First-principles data

YInI4 in C2/m was studied in rVV10 (remark: doubtful), where its CBM effective mass equals 0.86 m_0.
Within MS1, MgMoO4 in C2/c is found to have a CBM effective mass of 2.55 m_0.